Simulation summary

Within transition-state theory on optB88-vdW//r2SCAN+rVV10, the reaction N-H* + Hf(MeCp)2Me2 → N-Hf(MeCp)2Me* + CH4 (Hf(MeCp)2Me2 = dimethylbis(methylcyclopentadienyl)hafnium) on amorphous Si3N4 film surface with NH2 and NH site densities of 4.3 and 4.3 nm⁻², respectively (surface cell area 2.33 nm², p = 10 Pa) (remark: not checked against measurements; its edge-sharing tetrahedra may be unusually reactive; one patch of a glass that a learned potential made; the slab has a lower form) is found to have an Arrhenius activation energy for desorption of the gaseous product at 250 °C of 0.13 eV and a log10 of the rate coefficient for desorption of the gaseous product in s⁻¹ at 250 °C of 12.2.